aqueous-phase [Bi(NH₃)(H₂O)₇]3+, dodecahedral ligand environment, total spin 0 by B3LYP-D4/C-PCM with 12 explicit outer waters → mean bond length from Bi to ammonia 2.436 Å, mean bond length from Bi to water 2.579 Å, number of hydrogen bonds donated to the outer waters 14, number of hydrogen bonds accepted from the outer waters 4